Simulation summary

At the r²SCAN+rVV10 level, PbZrO3(100) with a monoclinic HfO2(111) overlayer shows a work of separation of 1.12 J m-2, a shortest distance across the interface of 2.05 Å and an interfacial dipole of 0.25 eV.